Computed values

At the r²SCAN level, an O atom (bonded to 1 In, 2 Ga and 1 Zn; 3.07 Å from the defect) at interstitial H (charge -1; as H on metal; nearest metals In at 1.8 Å, Ga at 1.9 Å, Ga at 2.5 Å, Ga at 2.8 Å and In at 3.8 Å) in InGaZnO₄ (amorphous, quench rate = 3 K/ps) (remark: such values missed their lab check; a learned potential made the glass; usually not the lowest form at this charge; includes a lasting rearrangement of the glass) shows a ¹⁷O quadrupole coupling constant (C_Q) of -2.42 MHz and an asymmetry parameter of the nuclear quadrupole interaction of 0.58. According to HSE06 on r²SCAN geometries, an O atom (bonded to 2 In and 2 Zn at 1.86 to 2.22 Å) in amorphous In-Ga-Zn-O (In:Ga:Zn = 2:1:1) (quenched, defect-free, sample ID 4) (remark: such values missed their lab check; a learned potential made the glass) has a ¹⁷O quadrupole coupling constant (C_Q) of -2.21 MHz.